Simulation summary

crystal, space group, theory, refractive index extrapolated to infinite wavelength, optical permittivity ε_opt, refractive index at 589 nm, optical birefringence (λ → ∞), 589 nm birefringence, threshold energy for direct absorption of 1 per micrometer [eV]
SrAgPuS₃, Cmcm, r2SCAN shifted to the HSE06 gap, 2.40, 5.74, 2.59, 0.157, 0.289, 2.25